At the DFT-HSE06 level, a 2D form of Sb2TaNbTe8 (remark: doubtful: this k-mesh is coarse for a metal) shows a vacuum work function of 4.38 eV.
According to DFT (LDA), a 2D form of WReSe4 has a vacuum work function of 4.93 eV.
According to MS2, a 2D form of TaS2 (biaxial strain ε∥ = +2%) has a vacuum work function of 6.11 eV.
At the DFT (LDA) level, a 2D form of InSbSeTe2 (using the BiSbSeTe2 cell parameters) (remark: doubtful) shows a vacuum work function of 5.19 eV.
At the WC level, a 2D form of SnZrSe4 (uniaxial Δa/a0 = +0.5%, with a the shortest lattice vector) shows a vacuum work function of 5.96 eV.
According to DFT-r2SCAN, a sheet of TiSnSSe3 (remark: doubtful) has a vacuum work function of 6.03 eV.
At the DFT-PBEsol level, a 2D form of In2Sb2Se3Te3 (using the Bi2Sb2Se3Te3 cell parameters) (remark: doubtful) shows a vacuum work function of 5.45 eV.
At the WC level, a 2D form of H2FeO2 shows a vacuum work function of 1.45 eV.